Calculated properties

The reaction O-H* + O-AlMe(OiPr)* → (O)2Al(OiPr)* + CH4 (later ligand exchange; following O-H* + AlMe2(OiPr) → O-AlMe(OiPr)* + CH4; the grafted Al is bonded to one O and one OH of the surface) on amorphous SiO2 with a surface OH concentration of 4.1 per nm² (1.45 nm² cell) was studied in transition-state theory on RPBE//r²SCAN+rVV10 (remark: r2SCAN+rVV10 missed its lab check on barriers; a higher saddle may lie on the way; one patch of a glass that a learned potential made), where its lg(k/s⁻¹) at 100 °C equals -1.4, its lg(k/s⁻¹) at 200 °C equals 1.5, its lg(k/s⁻¹) at 300 °C equals 3.4 and its lg(k/s⁻¹) at 400 °C equals 4.7. The etch step *OH + *OH → *O + H2O(g) (H2O forming from OH and a neighbouring OH; once the site has reacted with 2 HCl) on pristine (101) facet of anatase TiO2 (1.16 nm² cell) was studied in transition-state theory on HSE06-D3(BJ)//r²SCAN+rVV10 (remark: not checked against measurements; the initial surface may have a lower form; the products lie above the transition state), where its log10[k(25 °C)/s⁻¹] for crossing the barrier equals -1.1, its log10[k(250 °C)/s⁻¹] for crossing the barrier equals 4.7 and its log10[k(600 °C)/s⁻¹] for crossing the barrier equals 7.7. Within transition-state theory on rev-vdW-DF2//r²SCAN+rVV10, the etch step *AlCl2 + *Cl → AlCl3(g) (the Al is an adatom, and takes Cl from the terrace) on NiAl(110) at a terrace Cl density of 4.3 per nm² (0.92 nm² cell) (remark: not checked against measurements; the products lie above the transition state) is found to have a log10[k(25 °C)/s⁻¹] for crossing the barrier of 8.3, a log10[k(250 °C)/s⁻¹] for crossing the barrier of 10.2 and a log10[k(600 °C)/s⁻¹] for crossing the barrier of 11.2. The etch step (*Ge)2(*SiH)GeH + HF(g) + H2O(g) → (*Ge)2(*SiH)GeF + H2(g) + H2O(g) (HF replacing H, with H2O as the proton's relay) on Si0.5Ge0.5(100) (2×1) reconstruction with one H on each atom of the dimers (1.22 nm² cell) was studied in transition-state theory on rev-vdW-DF2//r²SCAN+rVV10 (remark: r2SCAN+rVV10 missed its lab check on barriers; one random arrangement of the alloy), where its log10 of the unimolecular rate constant in s⁻¹ at 25 °C, adsorbed state to transition state equals -7.5, its log10 of the unimolecular rate constant in s⁻¹ at 250 °C, adsorbed state to transition state equals 1.1 and its log10 of the unimolecular rate constant in s⁻¹ at 600 °C, adsorbed state to transition state equals 5.6.